1. a-SiO₂ with an OH site density of 4.1 sites/nm², tricarbonyl(trimethylenemethane)ruthenium adsorbed on a full inhibitor layer of acetic acid (bound by AcOH + OH* → C2H3O2* + H2O; 3.4 per nm²), in-plane cell area 1.45 nm²: rev-vdW-DF2//r2SCAN+rVV10 (remark: not checked against measurements; one patch of a glass that a learned potential made; the slab has a lower form) E_ads of the molecule (negative = bound) -0.54 eV
2. a-Si₃N₄ slab terminated by NH₂ (4.3 nm⁻²) and NH (4.3 nm⁻²), methylsilane adsorbed, in-plane cell area 1.16 nm²: rev-vdW-DF2//r2SCAN+rVV10 (remark: not checked against measurements; one patch of a glass that a learned potential made; the slab has a lower form) E_ads of the molecule (negative = bound) -0.36 eV
3. bare Ru(0001), tetrakis(dimethylamido)hafnium adsorbed on a full inhibitor layer of CF3COOH (bound by CF3COOH → C2O2F3* + ½ H2; 6.3 per nm²), less one molecule per cell,, 1.57 nm² cell: r2SCAN+rVV10 (remark: not checked against measurements; the adsorbed precursor is ionized, so this holds only at about one per cell) E_ads of the molecule (negative = bound) -0.88 eV
4. bare W(110), tetrakis(dimethylamido)hafnium adsorbed on a full inhibitor layer of trimethoxy(propyl)silane (bound by Si(nPr)(OMe)3 → SiC5H13O2* + CH2O* + ½ H2; 2.0 per nm²), 1.48 nm² cell: rev-vdW-DF2//r2SCAN+rVV10 (remark: not checked against measurements; the inhibitors move aside, over an unknown barrier) E_ads of the molecule (negative = bound) -0.74 eV